DFT results

| Formula | Space group | Case | Functional | Result |
|---|---|---|---|---|
| tetragonal CrGeN4Ta | No. 91 | - | r2SCAN meta-GGA | ΔEf -0.77 eV/atom |
| tetragonal Fe8K5S10 | No. 87 | double counting: following, bands: r2scan, kelvin: 600 | r²SCAN+DMFT at 600 K, paramagnetic, with an assumed rate for phonons | ρ (paramagnetic, DMFT, T = 600 K) 1282 μΩ-cm; paramagnetic DMFT Seebeck coefficient at 600 K -25 uV/K |